First-principles data

α-cristobalite SiO$_{2}$(101) surface with 4.9 single silanol groups per nm², band of the O-H stretch of weakly hydrogen-bonded OH bonded to Si (the higher in wavenumber of 2 such; one mode per cell) at the reacting site before the step In-O-H* + HfCl4 → In-O-HfCl3* + HCl (earlier: InMe3 binds at O-H and loses Me as CH4, then H2O replaces the grafted group's Me with OH, releasing CH4 (twice)), lateral cell size 1.6 nm²
functional: r²SCAN+rVV10
average length of the stretching bonds: 0.964 Å
axial component of the bond's Cartesian interatomic force constant: 48.8 eV/Å²
length of the H···O hydrogen bond: 2.58 Å